First-principles data

| Compound | Symmetry | Case | Theory | Remark | Result |
|---|---|---|---|---|---|
| all-amorphous HfO2-on-Al2O3 stack | - | O atom (bonded to 2 Al at 1.81 to 1.84 Å and 1 Hf at 2.10 Å; 0.5 Å into the amorphous HfO2 from the interface) in a stack | HSE06 ΔSCF | atoms' shifts narrowly missed their lab check; one small model of the interface | core-level shift (CLS) of O 1s from its mean binding energy at interior sites of the amorphous HfO2 0.25 eV |
| InAs | #216 | in tension along [100], other stresses relaxed | r2SCAN | - | shortest interatomic distance d(In–As) at the highest stress for pairs that were neighbours before straining 2.84 Å; longest In-As distance at maximum stress among pairs that are neighbours in the undeformed lattice 2.84 Å |
| reaction Ni(C2H4)(CO)3(g) + e⁻ → Ni(C2H4)(CO)2⁻(g) + CO⁺(g) + e⁻ | - | - | PBE0-D3(BJ)//ωB97X-D3(BJ) | not checked against measurements | thermodynamic threshold energy at 0 K 14.26 eV |
| Sc-substituted wurtzite AlN (16.7% cation-site substitution) | - | (0001) film at 0% biaxial strain, one quasi-random Al40Sc8N48 cell, single domain | r2SCAN | not checked against measurements | elastic constant C11 352 GPa; elastic constant C12 144 GPa; elastic constant C13 122 GPa; elastic constant C33 287 GPa; elastic constant C44 111 GPa |
| SiCO glass without hydrogen (carbon content 9 at.%, represented by Si42C10O64) | - | one triplet O2 molecule, at one cell's lowest site, centred 3.1 Å from the nearest atom of the undisturbed glass, closest contact O to O 3.02 Å | r²SCAN+rVV10 | not checked against measurements; the glass is a bond-switching model; the search can miss sites where the gas takes an electron or reacts | insertion energy (from the gas phase, negative when bound) -0.30 eV; zero-point energy (ZPE) contribution to the energy of solution 0.02 eV |
| 1L-WSe2 on polar 1L-Ga2Se3 (α-In2Se3 type) | - | 2×2 on √3×√3 cells, rotated by 30°, the polar layer strained to fit, the polar layer's dipole towards WSe2, which lies on its fourfold side | rev-vdW-DF2 with spin-orbit coupling | not checked against measurements | valence band maximum relative to the vacuum above (at K in the supercell's folded zone) -5.090 eV; VBM weight on layer 1 from the bottom 0.00 %; VBM weight on layer 2 from the bottom 100 %; conduction band edge E_c at the supercell Γ point with respect to the vacuum above the slab -4.081 eV; CBM weight on layer 1 from the bottom 93 %; CBM weight on layer 2 from the bottom 7 % |
| the gas-phase reaction In(OMe)3 + H2S → In(OMe)2(SH) + MeOH | - | - | PBE0-D3(BJ) | - | modulus of the imaginary harmonic frequency of the transition structure 131 cm^-1; S-H distance of the breaking bond at the TS 1.425 Å; In-O distance of the breaking bond at the TS 2.056 Å; R_TS(O-H) for bond formation 1.611 Å; R_TS(In-S) for bond formation 2.691 Å |
| wurtzite AlN co-doped with Ca (16.7% of cation sites) and Ta (8.33% of cation sites) | - | stress-free, one quasi-random Al36Ca8Ta4N48 cell, single domain | HSE06 | not checked against measurements | 33 component of the piezoelectric stress tensor e 1.61 C/m²; 31 component of the piezoelectric stress tensor e -0.53 C/m²; 15 component of the piezoelectric stress tensor e -0.37 C/m²; effective piezoelectric stress coefficient e31,f of a clamped film -1.26 C/m² |
| zinc-blende SiGe | F-43m | Ga on Si's site next to a vacancy of Si, an ordered alloy, net spin 1 μB at charge -2 and 0 μB at charge -3 | HISS + one-dimensional multiphonon theory with HSE06 coupling | the same atoms are lower as another defect; the pair isn't bound at some charges; such values missed their lab check badly, and real capture can be far faster | direct NMP electron capture cross section, 300 K, charge state -2 1.8e-18 cm² |
| bare Mo(110) | - | C atom (bonded to 2 C and N, and to Mo of the surface) of intact adsorbed aniline, coverage 0.89 per nm² | r²SCAN ΔSCF on r²SCAN+rVV10 geometries | not checked against measurements | core-level C 1s binding-energy shift (relative to C bonded to N and 2 C in gaseous aniline, after adding the adsorbate-free surface's work function) -0.87 eV; initial-state part of the C 1s shift (relative to C bonded to N and 2 C in gaseous aniline, after adding the adsorbate-free surface's work function) 2.23 eV; final-state (screening) part of the C 1s shift (relative to C bonded to N and 2 C in gaseous aniline, after adding the adsorbate-free surface's work function) -3.10 eV |
| α-AlF3(01-12) + 1 AlF3 | - | ligand transfer F* + SiBr4 → Br* + SiFBr3, which hands Br to the added Al atom (originally bonded to 5 F), 1.92 nm² cell | r²SCAN+rVV10 | the product has a lower form | zero-point energy correction to the reaction energy, from separated reactants to separated products -0.01 eV |
| isolated system of one neutral boron atom and one neutral chlorine atom | - | lowest electronic state found, relative to the separate atoms | scalar-relativistic r²SCAN | not checked against measurements | two-body interaction energy at 1.3 Å separation -1.005 eV; two-body interaction energy at 1.4 Å separation -3.314 eV |
| a-SiO2 slab with 4.1 surface OH per nm² | - | reaction [C2H2N3]* + MoO2Cl2 → Cl* + [C2H2N3]MoO2Cl at a full inhibitor layer of 1,2,4-triazole (bound by triazole + OH* → C2H2N3* + H2O; 3.4 per nm²), less one molecule per cell,, 1.45 nm² cell, gas at 10 Pa | transition-state theory on r²SCAN+rVV10 | not checked against measurements; one patch of a glass that a learned potential made; the slab has a lower form; with estimated vibrations | log10 of the net rate per site in s⁻¹ at 250 °C, ignoring competing reactions -1.9; log10 of the net rate per site in s⁻¹ at 400 °C, ignoring competing reactions -1.6; log10 of the net rate per site in s⁻¹ at 550 °C, ignoring competing reactions -1.4 |
| a-InGaZnO (In:Ga:Zn = 2:2:1) | - | In atom (bonded to 6 O; 2.45 Å from the defect) at interstitial H (charge -1; as a hydroxyl; nearest metals Ga at 2.4 Å, In at 2.4 Å, Zn at 2.5 Å, Zn at 2.7 Å and In at 3.1 Å) | r2SCAN | not checked against measurements; a learned potential made the glass; metals trap two of the electrons, and in HSE06 such forms are almost never as stable as charge +1; includes a lasting rearrangement of the glass; without the cell's charged background, about 0.2 eV higher per unit of positive charge; with the core hole its sign may differ | In 1s BE shift (initial state only) vs. mean In BE of the defect-free film -0.26 eV; In 1s BE shift (initial state only, same atom, defective minus pristine) -0.03 eV |
| heavily indium-doped ZnO (P63mc, 6.25% of the zinc replaced, 2.6×10²¹ dopant atoms/cm³) | - | periodic array of neutral dopants, at the undoped r2SCAN lattice, no spin-orbit coupling | r2SCAN | not checked against measurements | M_rms·V_cell for dopant scattering of electrons (q = 0.60 Å⁻¹, states 1.05 eV from E_c) 85 eV Å³ |
| GaAs | F-43m | ordered alloy with Sb on 1 of 4 As sites, neutral Ga4As3Sb cell of symmetry P-43m, in tension along [111], other stresses relaxed | RPBE | not checked against measurements; earlier instabilities weren't tested | tensile σ_ideal (first true-stress peak) 8.49 GPa; engineering tensile strain at peak stress 13.5 %; relative change in theoretical tensile strength σ_th vs. the pure host -11.3 % |
| otherwise H-covered 4H-SiC(11-20) | - | reaction H(g) + Cl* → HCl(g) (abstraction by a radical) at a surface Si atom, a neighbouring C bears H, 1.07 nm² cell | ωB97M-V//r²SCAN+rVV10 | not checked against measurements | adsorption energy before reaction (negative if bound) 0.04 eV; reaction energy with both reactants and products at infinite separation 0.45 eV; reaction energy ΔE, separated reactants → adsorbed products (before desorption) 0.30 eV; energy required to desorb the gaseous product 0.15 eV |
| wurtzite-phase ZnO | - | (0001) film at -2% biaxial strain | r²SCAN+rVV10 | - | ECN(Zn) 4.0; average bond distance of Zn to its bonded neighbors 1.954 Å; ECN(O) 4.0; average bond distance of O to its bonded neighbors 1.954 Å |
| the (31-43) twin boundary in WC-type MoP | - | - | RPBE | not checked against measurements | GBE (grain boundary energy) 1.605 J m⁻² |
| SiI3CH2CHCH2 on the mixed cobalt/silicon-terminated CoSi (100) surface | - | - | r²SCAN+rVV10//rev-vdW-DF2 | the same calculation in rev-vdW-DF2 missed its lab check on binding energies; the slab's lower magnetic state isn't used | harmonic Gibbs free energy of adsorption at 10 Pa and 200 °C -1.07 eV; harmonic Gibbs free energy of adsorption at 10 Pa and 300 °C -0.75 eV; harmonic Gibbs free energy of adsorption at 10 Pa and 400 °C -0.43 eV |
| diamond cubic Si | #227 | Br_Si defect | DD-RSH-CAM | a charge may not be stable | (+/2+) thermodynamic transition level above the valence band edge 0.19 eV; (+/2+) thermodynamic transition level below the conduction band edge 0.89 eV |
| RuAl | #221 | in shear on (123) along [-1-11], other stresses relaxed | RPBE | - | τ_true(γ = 1.4%) 1.24 GPa; τ_true(γ = 3.5%) 3.06 GPa; τ_true(γ = 7%) 5.99 GPa; τ_true(γ = 10.5%) 8.72 GPa; τ_true(γ = 14%) 11.1 GPa; τ_true(γ = 17.5%) 13.1 GPa |
| gaseous Ru(CO)3(NMe3)⁺ | - | doublet, cation of: tricarbonyl(trimethylamine)ruthenium | ωB97X-D3(BJ) | - | maximum bond angle θ(C-Ru-N) 179 ° |
| gaseous SeHEt⁺ | - | doublet, cation of: ethylhydridoselenium | ωB97X-D3(BJ) | - | vibrational zero-point energy 1.992 eV |